Relaxed structures from a DFT study of these cases:
- an O vacancy near the interface of amorphous SiO2 on amorphous InGaZnO4
- an O vacancy with added H near the interface of amorphous SiO2 on amorphous InGaZnO4

They can include metastable forms and reference structures, such as a clean host or a free molecule. Learned potentials proposed many of the starting structures, and made any amorphous part.

A periodic cell (Ga20In20O149Si35Zn20, charge +2), relaxed in r2SCAN:
244
Lattice="11 0 0 0 11 0 0 0 26.3236" pbc="T T T"
O 6.836 4.439 0
Si 9.348 10.05 0.176
O 7.678 10.003 0.304
O 4.691 10.223 0.378
O 6.688 1.802 0.453
Zn 0.449 5.709 0.532
O 1.595 7.368 0.539
O 9.887 0.522 0.647
Zn 8.738 2.122 0.625
O 4.578 3.623 0.62
O 1.939 2.389 0.698
O 1.913 10.272 0.766
Ga 6.293 0.082 0.924
In 5.419 5.73 0.915
O 9.542 5.959 0.966
O 6.653 7.441 1.174
O 10.033 8.96 1.167
In 0.827 0.805 1.616
Zn 2.862 3.709 1.922
In 8.644 7.492 1.922
Ga 0.951 8.601 1.907
O 9.036 3.206 2.176
O 1.048 4.703 2.182
O 4.333 5.483 2.659
Zn 4.649 9.429 2.736
O 2.676 8.504 2.836
O 6.193 10.88 2.766
Ga 10.665 3.626 2.869
O 6.089 2.996 3.081
O 10.936 7.416 3.085
O 0.608 10.2 3.145
O 3.564 10.963 3.23
O 0.391 1.98 3.255
Zn 7.876 2.521 3.534
In 4.858 1.47 3.625
O 3.234 2.854 3.601
Zn 3.636 7.026 3.646
O 8.176 8.547 3.671
Ga 5.549 4.61 3.77
O 7.067 5.67 3.901
Zn 0.819 5.873 3.9
Ga 2.252 10.01 4.054
Zn 7.532 10.284 4.173
O 8.574 0.899 4.321
O 5.137 8.263 4.283
O 10.384 4.498 4.523
In 10.682 0.631 4.722
In 9.98 8.229 4.77
O 2.449 6.158 4.916
Zn 6.841 7.412 4.851
Ga 2.657 2.209 5.21
O 1.79 0.573 5.339
In 8.425 4.965 5.379
O 4.851 4.613 5.467
O 7.356 3.154 5.577
O 2.63 9.03 5.618
O 4.435 1.72 5.751
O 8.609 6.981 5.872
O 10.521 9.871 5.851
O 0.166 6.984 6.047
Zn 4.672 8.849 6.114
O 1.956 3.574 6.3
Ga 3.234 5.015 6.271
O 7.468 10.321 6.284
O 10.245 1.877 6.385
Zn 10.953 3.702 6.383
Ga 1.871 7.507 6.403
In 8.133 1.358 6.474
Ga 5.733 3.527 6.729
O 6.159 7.8 6.918
In 2.073 10.519 7.213
O 9.475 4.76 7.282
O 3.018 6.446 7.406
Ga 9.941 6.636 7.45
O 4.271 10.119 7.527
Ga 4.591 0.941 7.562
O 6.216 1.806 7.604
Ga 7.482 8.952 7.555
O 6.691 4.897 7.65
Zn 10.528 9.472 7.773
O 4.091 3.917 7.859
O 2.827 1.334 7.985
O 1.468 8.631 8.023
O 9.137 8.238 8.161
Zn 10.485 1.667 8.446
Ga 2.451 3.065 8.397
Zn 5.768 6.591 8.428
O 0.435 0.008 8.502
O 8.563 2.153 8.482
Ga 8.016 3.999 8.616
O 0.608 3.317 8.718
O 0.306 6.251 8.748
O 6.939 9.508 9.261
In 2.278 7.038 9.354
Ga 6.75 1.478 9.486
O 4.363 7.693 9.457
Ga 10.803 4.74 9.641
O 4.986 0.752 9.655
Zn 4.848 4.119 9.809
In 4.808 9.649 9.751
O 6.644 3.325 9.905
O 8.964 4.924 9.914
O 3.142 3.054 10.194
Zn 0.997 9.818 10.16
O 6.316 6.223 10.39
O 3.506 5.592 10.506
O 2.884 10.186 10.748
In 8.366 9.665 10.808
O 10.292 10.447 10.804
O 7.662 0.748 10.894
In 3.201 1.189 11.041
O 1.409 8.065 11.045
Ga 7.954 5.897 11.192
O 0.566 5.036 11.293
Ga 4.772 6.764 11.305
O 9.788 2.596 11.383
Zn 2.389 4.311 11.485
O 8.987 7.367 11.576
Ga 10.577 0.982 11.84
In 7.755 2.719 11.834
O 1.296 1.645 11.954
O 4.787 8.551 12
O 5.698 2.518 12.308
In 0.163 6.957 12.328
O 7.584 4.712 12.549
Zn 10.605 3.899 12.605
O 7.558 9.496 12.709
In 2.733 8.967 12.767
O 4.568 5.764 13.034
O 3.62 1.137 13.102
O 9.922 0.092 13.375
O 2.457 4.204 13.41
O 2.198 6.904 13.36
Si 5.139 1.573 13.541
Zn 8.515 7.947 13.495
Ga 5.772 9.239 13.516
Zn 7.922 0.232 13.615
O 10.233 5.556 13.617
O 10.401 8.436 13.639
O 5.955 0.162 13.657
O 1.361 10.199 13.716
In 5.967 4.283 13.901
Si 3.119 5.652 13.873
In 1.903 2.081 14.001
O 8.218 2.133 13.955
O 10.85 2.706 14.108
Si 10.829 9.925 14.118
O 6.689 7.821 14.37
O 4.097 9.239 14.5
O 5.158 2.586 14.771
Si 9.454 2.574 14.947
Si 9.758 5.492 15.173
O 8.668 6.695 15.402
O 9.071 4.061 15.478
O 6.352 5.38 15.519
O 3.431 5.639 15.454
Si 7.019 6.802 15.616
O 10.345 10.052 15.668
O 2.123 2.089 15.97
O 0.038 5.685 16.121
Si 4.051 9.726 16.079
O 9.691 1.563 16.177
O 5.386 10.608 16.286
O 2.737 10.574 16.451
O 7.89 10.759 16.518
Si 9.491 0.022 16.644
Si 3.599 5.121 16.997
O 6.632 7.488 17.02
Si 2.473 1.048 17.125
O 4.421 3.754 17.059
O 4.178 8.488 17.096
Si 6.506 0.187 17.281
O 6.322 1.79 17.418
O 2.098 4.951 17.604
Si 0.577 5.498 17.626
Si 4.972 2.541 17.948
O 4.457 6.13 17.935
Si 5.238 7.532 17.86
O 3.792 1.434 18
O 1.267 0.982 18.195
O 9.959 10.761 18.156
O 0.551 6.973 18.299
O 10.593 4.521 18.474
O 6.423 10.545 18.772
Si 10.933 0.716 19.035
O 10.053 2.053 19.289
O 5.704 8.074 19.323
O 5.344 3.099 19.432
O 2.579 8.052 19.648
Si 1.114 7.362 19.748
Si 10.329 3.563 19.751
Si 5.825 9.589 19.925
O 0.316 0.034 20.441
O 3.115 4.079 20.416
O 4.298 9.937 20.364
O 0.126 8.403 20.496
O 1.259 6.023 20.638
O 0.645 3.492 20.681
Si 4.687 3.861 20.675
O 9.096 4.103 20.691
O 5.301 5.35 20.91
Si 3.304 8.787 20.904
Si 1.748 4.565 21.097
Si 0.592 9.724 21.324
O 6.664 9.7 21.305
O 4.042 7.633 21.799
O 2.146 9.533 21.753
O 4.891 3.005 22.04
Si 5.013 6.381 22.118
Si 8.784 3.937 22.265
O 7.471 3.05 22.548
O 6.463 6.956 22.526
O 1.913 4.631 22.703
O 10.784 9.852 22.702
O 6.017 0.813 22.827
Si 6.699 10.349 22.804
Si 6.046 2.406 22.988
O 10.1 3.337 22.991
O 8.892 8.039 22.954
O 8.551 5.38 23.055
O 8.279 10.607 23.112
Si 7.862 6.851 23.277
O 4.367 5.506 23.362
Si 9.411 9.514 23.424
Si 2.915 4.98 23.898
O 6.051 9.425 23.958
O 5.722 2.787 24.545
Si 10.546 3.307 24.544
O 0.724 2.205 24.737
O 2.348 6.26 24.741
O 2.941 3.613 24.813
O 7.594 6.859 24.895
O 9.714 9.574 25.015
O 2.925 9.008 25.142
O 3.015 0.832 25.237
O 10.882 4.784 25.176
O 9.124 3.016 25.328
Si 2.212 2.277 25.408
In 8.688 5.145 25.626
Si 2.787 7.476 25.716
In 6.205 8.38 25.66
Si 3.137 10.383 26.01
Si 5.879 3.108 26.115
O 4.349 7.173 26.157

A periodic cell (Ga20HIn20O149Si35Zn20, charge +3), relaxed in r2SCAN:
245
Lattice="11 0 0 0 11 0 0 0 26.3236" pbc="T T T"
Si 9.316 10.043 0.154
O 7.645 10.011 0.263
O 4.637 10.216 0.296
O 6.656 1.834 0.389
Zn 0.445 5.677 0.49
O 1.579 7.348 0.535
Zn 8.703 2.135 0.604
O 4.553 3.646 0.597
Ga 6.215 0.109 0.747
O 9.84 0.514 0.658
O 1.915 2.362 0.67
O 1.879 10.251 0.756
In 5.389 5.745 0.89
O 9.534 5.905 0.943
O 6.629 7.456 1.156
O 9.989 8.96 1.168
In 0.789 0.794 1.59
Zn 2.851 3.674 1.889
In 8.634 7.438 1.872
Ga 0.959 8.593 1.889
O 9.024 3.168 2.185
O 1.043 4.678 2.157
O 6.167 10.914 2.599
O 4.347 5.493 2.657
Zn 4.68 9.412 2.725
O 2.695 8.505 2.821
Ga 10.656 3.614 2.856
O 6.092 3.009 3.077
O 10.951 7.408 3.07
O 0.362 1.956 3.245
O 0.613 10.185 3.159
O 3.618 10.937 3.267
Zn 7.745 10.358 3.537
In 4.856 1.492 3.603
Zn 7.879 2.554 3.573
O 3.204 2.829 3.585
Zn 3.639 7.022 3.637
O 8.2 8.558 3.604
Ga 5.579 4.639 3.754
O 7.099 5.697 3.881
Zn 0.841 5.856 3.858
Ga 2.275 9.998 4.045
O 5.153 8.251 4.292
O 8.527 0.853 4.368
O 10.389 4.502 4.507
In 10.711 0.612 4.729
In 9.997 8.226 4.748
Zn 6.87 7.457 4.828
O 2.452 6.146 4.908
Ga 2.67 2.203 5.22
O 1.808 0.555 5.353
In 8.44 5.015 5.381
O 7.4 3.176 5.548
O 4.876 4.618 5.452
O 2.64 9.02 5.614
O 4.456 1.756 5.761
O 8.598 7.041 5.859
O 10.383 9.887 5.865
O 0.18 6.991 6.038
Zn 4.652 8.773 6.13
O 1.974 3.577 6.308
Ga 3.26 5.011 6.263
O 10.294 1.879 6.376
Zn 10.977 3.715 6.361
Ga 1.897 7.484 6.391
In 8.214 1.441 6.488
Ga 5.743 3.521 6.712
O 7.506 10.35 6.747
H 6.553 10.521 6.823
O 6.175 7.789 6.974
In 2.127 10.501 7.232
O 9.504 4.769 7.256
O 3.107 6.47 7.381
Ga 10.029 6.596 7.47
O 4.366 10.144 7.479
Ga 4.589 0.983 7.609
O 6.26 1.796 7.571
O 6.709 4.888 7.631
Ga 7.542 8.716 7.802
Zn 10.565 9.45 7.768
O 4.114 3.913 7.864
O 2.823 1.337 7.999
O 1.493 8.61 7.995
O 9.245 8.149 8.234
Ga 2.468 3.078 8.414
Zn 5.676 6.532 8.431
Zn 10.525 1.65 8.482
O 8.61 2.186 8.486
O 0.462 10.982 8.506
Ga 8.022 4.018 8.639
O 0.625 3.295 8.746
O 0.404 6.178 8.723
In 2.299 7.044 9.359
Ga 6.782 1.489 9.47
O 4.356 7.701 9.472
O 6.961 9.275 9.467
O 5.019 0.741 9.616
Ga 10.823 4.719 9.667
In 4.854 9.637 9.84
O 6.669 3.317 9.903
Zn 4.877 4.122 9.861
O 8.984 4.979 9.892
O 3.169 3.057 10.206
Zn 0.997 9.839 10.204
O 6.277 6.137 10.396
O 3.493 5.596 10.519
O 2.905 10.196 10.761
O 10.301 10.483 10.832
O 7.655 0.715 10.862
O 1.403 8.076 11.041
In 8.392 9.666 10.971
In 3.193 1.2 11.064
Ga 7.938 5.884 11.207
O 0.56 5.039 11.318
Ga 4.769 6.755 11.329
O 9.762 2.601 11.4
Zn 2.383 4.309 11.5
O 8.944 7.371 11.621
Ga 10.575 1.006 11.892
In 7.737 2.647 11.884
O 1.293 1.682 11.962
O 4.814 8.559 12.005
O 5.67 2.487 12.28
In 0.173 6.969 12.345
O 7.588 4.671 12.547
Zn 10.558 3.921 12.615
In 2.743 8.977 12.789
O 7.606 9.52 12.88
O 4.574 5.763 13.043
O 3.599 1.13 13.12
O 9.914 0.106 13.413
O 2.462 4.214 13.425
O 2.21 6.912 13.355
Si 5.122 1.568 13.539
O 10.214 5.578 13.623
Zn 8.523 7.904 13.569
O 10.413 8.446 13.647
Ga 5.783 9.23 13.555
O 5.939 0.165 13.67
O 1.362 10.217 13.706
Zn 7.909 0.211 13.905
In 5.976 4.287 13.914
Si 3.125 5.66 13.885
In 1.9 2.108 14.02
O 8.209 2.138 14.014
O 10.841 2.724 14.106
Si 10.836 9.935 14.131
O 6.63 7.746 14.363
O 4.093 9.225 14.51
O 5.153 2.594 14.756
Si 9.465 2.596 14.977
Si 9.761 5.514 15.186
O 8.654 6.711 15.404
O 9.09 4.082 15.508
O 3.442 5.66 15.462
O 6.378 5.331 15.562
Si 6.997 6.776 15.632
O 10.365 10.056 15.687
O 2.096 2.085 15.988
O 0.049 5.734 16.111
Si 4.044 9.714 16.09
O 9.728 1.579 16.196
O 5.39 10.585 16.278
O 2.735 10.572 16.449
O 7.892 10.806 16.424
Si 9.505 0.037 16.646
O 4.395 3.745 17.043
Si 3.593 5.125 17.003
O 6.621 7.485 17.023
Si 2.457 1.038 17.135
O 4.17 8.482 17.111
Si 6.509 0.188 17.258
O 6.304 1.785 17.403
O 2.089 4.967 17.599
Si 0.576 5.534 17.621
Si 4.955 2.54 17.938
O 4.46 6.119 17.947
Si 5.233 7.526 17.874
O 3.779 1.429 18.004
O 1.245 0.943 18.197
O 9.906 10.775 18.173
O 0.561 7.008 18.293
O 10.575 4.56 18.452
O 6.472 10.523 18.738
Si 10.902 0.731 19.04
O 10.039 2.084 19.255
O 5.712 8.073 19.329
O 5.338 3.118 19.411
O 2.591 8.077 19.642
Si 10.31 3.594 19.723
Si 1.124 7.392 19.743
Si 5.85 9.595 19.91
O 4.324 9.958 20.341
O 3.097 4.096 20.378
O 0.267 0.071 20.459
O 0.139 8.437 20.488
Si 4.667 3.88 20.647
O 1.259 6.051 20.63
O 0.624 3.519 20.652
O 9.075 4.131 20.663
O 5.278 5.367 20.902
Si 3.315 8.822 20.891
Si 1.736 4.583 21.069
O 6.686 9.718 21.29
Si 0.595 9.756 21.321
O 2.16 9.592 21.724
O 4.036 7.664 21.8
O 4.856 3.01 22.006
Si 4.991 6.397 22.11
Si 8.761 3.953 22.233
O 7.436 3.085 22.515
O 6.444 6.963 22.53
O 1.898 4.625 22.677
O 10.801 9.853 22.711
O 6.02 0.832 22.809
Si 6.708 10.371 22.786
O 8.883 8.056 22.925
Si 6.019 2.427 22.951
O 10.066 3.33 22.96
O 8.545 5.393 23.044
O 8.286 10.625 23.11
Si 7.857 6.868 23.254
O 4.34 5.518 23.352
Si 9.415 9.523 23.408
Si 2.894 4.963 23.876
O 6.046 9.457 23.944
O 5.677 2.821 24.502
Si 10.512 3.293 24.51
O 0.679 2.184 24.715
O 2.315 6.223 24.746
O 2.909 3.59 24.785
O 7.604 6.881 24.878
O 9.713 9.566 25.005
O 10.86 4.768 25.141
O 2.852 8.985 25.103
O 2.952 0.806 25.191
O 9.091 3.01 25.302
Si 2.17 2.258 25.372
In 8.672 5.142 25.571
In 6.187 8.365 25.616
Si 2.755 7.458 25.693
Si 3.077 10.362 25.959
Si 5.846 3.144 26.066
O 4.325 7.184 26.127
O 6.808 4.468 26.284

A periodic cell (Ga20HIn20O149Si35Zn20, charge +3), relaxed in r2SCAN:
245
Lattice="11 0 0 0 11 0 0 0 26.3236" pbc="T T T"
Si 9.397 10.104 0.148
O 7.733 9.997 0.349
O 6.708 1.786 0.436
O 4.693 10.187 0.419
Zn 0.52 5.666 0.46
O 1.664 7.332 0.525
Zn 8.752 2.132 0.62
O 4.617 3.627 0.616
O 9.931 0.555 0.666
O 1.978 2.374 0.688
O 1.908 10.248 0.744
Ga 6.321 0.073 0.922
In 5.467 5.698 0.914
O 9.612 5.919 0.872
O 10.16 8.982 1.052
O 6.704 7.411 1.185
In 0.878 0.816 1.645
In 8.772 7.526 1.712
Ga 0.999 8.621 1.821
Zn 2.86 3.708 1.917
O 9.008 3.219 2.165
O 1.041 4.686 2.163
O 4.302 5.497 2.633
Zn 4.517 9.49 2.603
O 2.664 8.528 2.821
O 6.123 10.878 2.756
Ga 10.625 3.649 2.858
O 10.965 7.413 2.995
O 3.433 0.036 3.148
O 6.042 2.959 3.081
O 0.573 10.199 3.154
O 0.387 2.014 3.267
O 8.265 8.686 3.382
In 4.809 1.447 3.627
Zn 7.851 2.615 3.554
O 3.233 2.911 3.634
Zn 3.597 7.034 3.625
Ga 5.446 4.549 3.758
O 7.015 5.573 3.791
Zn 0.812 5.863 3.836
Zn 6.801 7.466 4.089
Ga 2.217 10.028 4.067
Zn 7.519 10.334 4.084
O 5.096 8.325 4.193
O 8.535 0.955 4.321
O 10.294 4.569 4.489
In 10.011 8.291 4.612
In 10.647 0.654 4.707
O 2.408 6.166 4.908
Ga 2.614 2.21 5.212
O 1.745 0.568 5.357
In 8.289 5.109 5.431
O 4.822 4.615 5.477
O 8.336 7.245 5.548
O 7.338 3.208 5.582
O 2.622 9.026 5.607
O 4.373 1.662 5.741
O 10.433 9.879 5.813
O 0.08 7.023 6.02
Zn 4.692 8.821 6.111
O 7.461 10.227 6.185
O 1.908 3.577 6.316
Zn 10.881 3.732 6.274
Ga 3.206 5.014 6.284
In 8.093 1.369 6.443
O 10.214 1.898 6.375
Ga 1.834 7.5 6.367
Ga 5.731 3.569 6.752
Ga 7.703 8.485 6.828
O 6.038 7.812 7.066
O 9.466 4.876 7.208
In 2.046 10.496 7.231
O 2.953 6.444 7.404
O 4.229 10.102 7.546
Ga 4.551 0.928 7.55
O 6.192 1.796 7.574
O 6.725 4.941 7.629
Ga 10.147 6.593 7.585
Zn 10.469 9.459 7.728
O 4.074 3.909 7.859
O 2.786 1.322 8.004
O 9.123 8.117 8.022
O 1.396 8.593 7.999
Zn 10.455 1.657 8.418
Ga 2.413 3.059 8.393
O 8.537 2.202 8.454
O 0.366 10.969 8.496
Ga 7.993 4.03 8.64
Zn 5.829 6.692 8.574
O 0.572 3.272 8.769
O 0.393 6.147 8.852
H 7.127 9.832 8.865
In 2.288 7.039 9.377
Ga 6.702 1.552 9.478
O 4.312 7.704 9.545
O 4.975 0.747 9.633
O 6.892 9.267 9.612
Zn 4.804 4.151 9.821
Ga 10.801 4.646 9.753
In 4.713 9.664 9.809
O 6.608 3.371 9.903
O 8.967 4.972 9.904
O 3.11 3.067 10.193
Zn 0.946 9.821 10.183
O 6.299 6.228 10.458
O 3.498 5.587 10.553
O 7.642 0.747 10.82
O 2.829 10.218 10.772
O 10.29 10.498 10.875
In 3.157 1.219 11.057
O 1.384 8.076 11.059
In 8.389 9.719 11.085
Ga 7.948 5.895 11.24
O 9.757 2.622 11.434
O 0.55 5.026 11.38
Ga 4.747 6.776 11.371
Zn 2.378 4.304 11.527
O 8.947 7.389 11.654
Ga 10.573 1.025 11.927
In 7.733 2.641 11.905
O 1.279 1.716 11.997
O 4.776 8.582 12.046
O 5.676 2.479 12.293
In 0.167 6.974 12.374
O 7.585 4.668 12.562
Zn 10.553 3.926 12.68
In 2.72 8.991 12.809
O 7.602 9.537 12.969
O 3.59 1.127 13.108
O 4.566 5.771 13.072
O 9.891 0.118 13.441
O 2.199 6.916 13.383
Si 5.107 1.565 13.545
O 2.457 4.217 13.453
Zn 8.521 7.902 13.613
Ga 5.757 9.228 13.588
O 5.92 0.166 13.711
O 10.195 5.595 13.659
O 10.411 8.46 13.677
O 1.351 10.244 13.724
In 5.963 4.285 13.921
Si 3.117 5.665 13.912
Zn 7.879 0.218 14.042
In 1.906 2.11 14.043
O 8.199 2.148 14.053
O 10.836 2.724 14.154
Si 10.828 9.953 14.152
O 6.605 7.72 14.364
O 4.072 9.219 14.545
O 5.116 2.6 14.756
Si 9.455 2.607 15.016
Si 9.751 5.527 15.224
O 8.64 6.722 15.436
O 9.084 4.093 15.547
O 3.44 5.658 15.488
O 6.382 5.311 15.578
Si 6.977 6.765 15.643
O 10.378 10.075 15.715
O 2.114 2.092 16.007
O 0.043 5.743 16.142
Si 4.029 9.702 16.123
O 9.714 1.593 16.24
O 5.392 10.552 16.309
O 7.895 10.806 16.412
O 2.731 10.574 16.479
Si 9.51 0.046 16.673
Si 3.593 5.108 17.023
O 6.593 7.484 17.024
O 4.405 3.734 17.064
O 4.141 8.47 17.145
Si 2.458 1.043 17.158
Si 6.512 0.171 17.273
O 6.302 1.766 17.407
O 2.088 4.937 17.613
Si 0.582 5.521 17.645
Si 5.215 7.514 17.891
O 3.778 1.426 18.035
Si 4.963 2.529 17.959
O 4.452 6.104 17.971
O 1.231 0.955 18.2
O 9.892 10.778 18.202
O 0.588 6.991 18.321
O 10.58 4.548 18.474
O 6.508 10.505 18.75
Si 10.904 0.728 19.064
O 10.041 2.077 19.3
O 5.72 8.057 19.338
O 5.37 3.1 19.427
O 2.628 8.048 19.666
Si 10.334 3.588 19.752
Si 1.157 7.371 19.769
Si 5.867 9.578 19.916
O 4.342 9.954 20.332
O 3.14 4.086 20.392
O 0.302 0.055 20.466
O 0.176 8.423 20.506
O 0.665 3.503 20.657
Si 4.711 3.874 20.663
O 9.112 4.139 20.701
O 1.29 6.032 20.659
O 5.322 5.364 20.898
Si 3.354 8.809 20.903
Si 1.776 4.563 21.086
Si 0.637 9.745 21.331
O 6.687 9.677 21.303
O 2.2 9.579 21.737
O 4.095 7.664 21.814
O 4.909 3.017 22.029
Si 5.046 6.39 22.114
Si 8.811 3.937 22.271
O 6.502 6.942 22.539
O 7.486 3.07 22.553
O 1.951 4.595 22.692
O 10.848 9.846 22.72
O 6.042 0.816 22.79
Si 6.742 10.361 22.784
O 8.926 8.055 22.944
Si 6.063 2.407 22.971
O 10.125 3.304 22.97
O 8.328 10.637 23.025
O 8.599 5.377 23.096
O 4.399 5.501 23.348
Si 7.906 6.864 23.282
Si 9.442 9.542 23.385
Si 2.956 4.949 23.881
O 6.133 9.461 23.983
O 5.731 2.763 24.532
Si 10.595 3.256 24.515
O 0.771 2.153 24.713
O 2.39 6.227 24.732
O 2.982 3.585 24.802
O 7.651 6.878 24.905
O 9.701 9.652 24.976
O 10.949 4.73 25.133
O 2.966 8.982 25.131
O 3.059 0.805 25.241
O 9.171 2.975 25.305
Si 2.251 2.251 25.394
In 8.729 5.098 25.548
Si 2.845 7.443 25.695
In 6.24 8.358 25.653
Si 3.152 10.356 26.001
Si 5.905 3.096 26.095
O 4.409 7.151 26.137
O 6.878 4.42 26.286

A periodic cell (Ga20HIn20O149Si35Zn20, charge +3), relaxed in r2SCAN:
245
Lattice="11 0 0 0 11 0 0 0 26.3236" pbc="T T T"
Si 9.348 10.035 0.176
O 7.679 9.985 0.302
O 6.689 1.79 0.443
O 4.684 10.202 0.385
Zn 0.443 5.69 0.521
O 1.599 7.345 0.532
Zn 8.741 2.111 0.601
O 4.581 3.606 0.617
O 9.887 0.506 0.654
O 1.931 2.364 0.688
O 1.907 10.244 0.772
Ga 6.294 0.07 0.904
In 5.413 5.717 0.885
O 9.531 5.937 0.956
O 6.626 7.446 1.168
O 10.026 8.947 1.181
In 0.822 0.786 1.611
Zn 2.876 3.665 1.899
In 8.616 7.479 1.879
Ga 0.972 8.581 1.887
O 9.05 3.165 2.175
O 1.06 4.668 2.169
O 4.368 5.478 2.654
Zn 4.651 9.421 2.692
O 2.707 8.491 2.825
O 6.204 10.868 2.753
Ga 10.679 3.591 2.858
O 6.109 2.979 3.082
O 10.988 7.376 3.061
O 0.613 10.165 3.161
O 3.572 10.959 3.22
O 0.403 1.946 3.272
Zn 7.889 2.469 3.519
In 4.872 1.457 3.622
O 3.245 2.842 3.601
Zn 3.682 7.02 3.631
O 8.185 8.492 3.682
Ga 5.567 4.593 3.762
O 7.08 5.664 3.931
Zn 0.878 5.832 3.863
Ga 2.273 9.991 4.04
Zn 7.552 10.246 4.122
O 8.575 0.853 4.337
O 5.172 8.276 4.279
O 10.403 4.466 4.514
In 10.686 0.573 4.72
In 10.013 8.17 4.72
O 2.501 6.131 4.903
Zn 6.859 7.397 4.872
Ga 2.658 2.172 5.194
O 1.787 0.536 5.354
In 8.435 4.92 5.357
O 4.87 4.578 5.461
O 7.366 3.116 5.575
O 2.665 9.021 5.606
O 4.428 1.677 5.751
O 8.682 6.941 5.927
O 10.454 9.806 5.851
O 0.234 6.948 5.993
Zn 4.69 8.868 6.085
O 1.967 3.536 6.306
Zn 10.97 3.608 6.325
Ga 3.255 4.975 6.268
O 7.493 10.305 6.335
O 10.262 1.797 6.406
Ga 1.94 7.471 6.36
In 8.146 1.342 6.487
Ga 5.753 3.514 6.729
O 6.173 7.788 6.927
O 9.503 4.65 7.243
In 2.114 10.495 7.227
Ga 10.034 6.471 7.336
O 3.052 6.412 7.407
O 4.311 10.103 7.537
Ga 4.593 0.934 7.567
O 6.218 1.801 7.609
O 6.711 4.889 7.637
Ga 7.367 9.011 7.617
Zn 10.612 9.406 7.718
O 4.102 3.894 7.859
O 2.831 1.31 8.018
O 1.48 8.583 7.962
O 9.16 8.13 8.238
Ga 2.454 3.051 8.4
Zn 5.729 6.562 8.419
Zn 10.491 1.623 8.474
O 8.565 2.135 8.502
O 0.446 10.949 8.517
Ga 8.014 3.982 8.626
O 0.295 6.216 8.724
O 0.611 3.276 8.756
H 9.15 7.927 9.195
In 2.271 7.044 9.338
O 6.984 9.46 9.362
Ga 6.729 1.515 9.491
O 4.355 7.713 9.456
O 4.984 0.745 9.666
Ga 10.796 4.707 9.651
Zn 4.845 4.141 9.822
In 4.807 9.656 9.818
O 6.642 3.346 9.917
O 8.956 4.979 9.873
O 3.148 3.073 10.199
Zn 0.963 9.88 10.224
O 6.276 6.193 10.377
O 3.475 5.617 10.508
O 2.867 10.207 10.79
O 10.262 10.555 10.825
O 7.594 0.801 10.924
O 1.365 8.091 10.998
In 8.325 9.827 10.996
In 3.184 1.217 11.057
Ga 7.923 5.902 11.184
O 0.546 5.067 11.295
Ga 4.753 6.78 11.306
O 9.748 2.652 11.408
Zn 2.365 4.321 11.484
O 8.936 7.424 11.496
Ga 10.562 1.062 11.912
In 7.723 2.716 11.902
O 1.285 1.716 11.969
O 4.808 8.588 11.987
O 5.658 2.56 12.325
In 0.173 6.993 12.325
Zn 10.562 3.962 12.62
O 7.574 4.737 12.558
In 2.736 9.013 12.777
O 7.587 9.553 12.889
O 4.554 5.794 13.028
O 3.588 1.157 13.117
O 2.196 6.95 13.344
O 9.882 0.134 13.41
O 2.435 4.251 13.412
Zn 8.499 7.914 13.508
Ga 5.766 9.253 13.547
Si 5.104 1.601 13.555
O 10.204 5.622 13.616
O 10.374 8.47 13.605
O 5.925 0.198 13.671
O 1.332 10.227 13.684
In 5.935 4.31 13.915
Si 3.109 5.693 13.872
Zn 7.882 0.249 13.961
In 1.9 2.15 14.024
O 8.197 2.178 14.025
O 10.833 2.75 14.099
Si 10.806 9.953 14.11
O 6.62 7.744 14.313
O 4.086 9.246 14.502
O 5.112 2.615 14.782
Si 9.461 2.629 14.979
Si 9.755 5.553 15.186
O 3.435 5.672 15.448
O 8.644 6.745 15.392
O 9.097 4.116 15.51
O 6.376 5.349 15.554
Si 6.986 6.799 15.606
O 10.349 10.067 15.671
O 2.072 2.124 15.995
O 0.038 5.769 16.118
Si 4.034 9.742 16.084
O 9.73 1.6 16.189
O 5.391 10.597 16.274
O 2.73 10.614 16.419
O 7.887 10.836 16.401
Si 9.504 0.057 16.636
Si 3.587 5.143 16.995
O 6.591 7.533 16.978
Si 2.447 1.067 17.131
O 4.399 3.771 17.058
O 4.14 8.515 17.111
Si 6.506 0.205 17.255
O 6.299 1.801 17.397
O 2.083 4.977 17.587
Si 0.57 5.544 17.626
Si 4.954 2.557 17.944
O 4.449 6.15 17.928
Si 5.217 7.558 17.855
O 3.773 1.45 17.997
O 1.242 0.946 18.197
O 9.9 10.787 18.161
O 0.565 7.01 18.312
O 10.575 4.561 18.455
O 6.481 10.538 18.733
Si 10.899 0.73 19.042
O 10.042 2.085 19.262
O 5.718 8.09 19.307
O 5.349 3.112 19.421
Si 10.318 3.595 19.731
O 2.603 8.082 19.65
Si 1.142 7.385 19.76
Si 5.86 9.604 19.906
O 4.336 9.966 20.341
O 3.113 4.062 20.398
O 0.26 0.053 20.454
O 0.153 8.419 20.514
O 1.298 6.04 20.637
O 0.637 3.516 20.651
Si 4.687 3.872 20.665
O 9.091 4.13 20.683
O 5.277 5.372 20.895
Si 3.329 8.831 20.897
Si 1.755 4.567 21.082
O 6.699 9.712 21.285
Si 0.602 9.75 21.332
O 2.171 9.601 21.727
O 4.059 7.675 21.802
O 4.9 3.018 22.03
Si 5.006 6.4 22.11
Si 8.789 3.945 22.257
O 7.476 3.059 22.541
O 6.467 6.95 22.521
O 1.914 4.608 22.69
O 10.811 9.847 22.724
O 6.034 0.817 22.804
Si 6.72 10.356 22.789
Si 6.053 2.409 22.973
O 10.106 3.337 22.974
O 8.899 8.04 22.951
O 8.559 5.38 23.069
O 8.297 10.607 23.116
O 4.356 5.518 23.349
Si 7.866 6.855 23.273
Si 9.428 9.51 23.425
Si 2.912 4.966 23.884
O 6.057 9.435 23.941
O 5.722 2.778 24.534
Si 10.549 3.292 24.527
O 0.723 2.187 24.723
O 2.333 6.242 24.729
O 2.941 3.601 24.807
O 7.593 6.862 24.893
O 9.722 9.556 25.021
O 2.917 8.993 25.136
O 3.011 0.812 25.238
O 10.883 4.765 25.171
O 9.123 3 25.306
Si 2.209 2.261 25.394
In 8.688 5.132 25.594
In 6.194 8.372 25.633
Si 2.782 7.456 25.697
Si 3.13 10.364 26.007
Si 5.881 3.095 26.102
O 4.346 7.157 26.131
O 6.839 4.427 26.315
